Relaxed structures from a DFT study of the gas-phase ligand exchange Ir(hfac)(CO)2 + Si2H6 → IrH(CO)2 + CF3C(O)CHC(CF3)OSiH2SiH3; hfac: hexafluoroacetylacetonate

They can include metastable forms and fragments. Learned potentials proposed many of the starting structures.

A free molecule (5 C, 6 F, 6 H, 2 O and 2 Si atoms, singlet), relaxed in ωB97X-D3(BJ):
21
pbc="F F F"
O -0.767 -0.52 1.218
C -1.428 -0.384 0.209
C -0.93 0.004 -1.106
H -1.633 0.044 -1.938
C 0.378 0.245 -1.356
O 1.386 0.257 -0.51
Si 1.575 0.962 1.031
H 2.822 1.749 0.847
H 0.457 1.916 1.225
Si 1.811 -0.671 2.677
H 1.664 -2.008 2.05
H 0.792 -0.478 3.737
H 3.165 -0.567 3.287
C 0.859 0.524 -2.785
F 1.443 1.733 -2.843
F -0.145 0.506 -3.673
F 1.763 -0.392 -3.161
C -2.955 -0.669 0.273
F -3.34 -1.024 1.494
F -3.642 0.432 -0.092
F -3.276 -1.656 -0.584

An intermediate (7 C, 6 F, 7 H, 1 Ir, 4 O and 2 Si atoms, singlet), relaxed in ωB97X-D3(BJ):
27
pbc="F F F"
Ir 0.962 1.057 -0.451
C 1.913 1.276 1.312
O 2.523 1.358 2.26
C 1.697 2.543 -1.276
O 2.138 3.446 -1.813
O 0.136 -0.728 0.239
C -1.039 -0.909 0.673
C -2.063 0.01 0.877
H -3.014 -0.353 1.256
C -1.917 1.393 0.638
O -0.921 2.008 0.212
C -3.114 2.325 0.96
F -3.409 3.084 -0.102
F -2.789 3.134 1.982
F -4.219 1.647 1.306
C -1.3 -2.395 1.008
F -2.514 -2.597 1.543
F -1.21 -3.139 -0.104
F -0.385 -2.835 1.884
Si 2.751 -0.168 -1.386
H 0.282 0.743 -1.875
H 3.07 0.284 -2.769
H 4.011 0.014 -0.604
Si 2.185 -2.426 -1.423
H 3.244 -3.171 -2.161
H 2.091 -2.986 -0.052
H 0.894 -2.619 -2.132
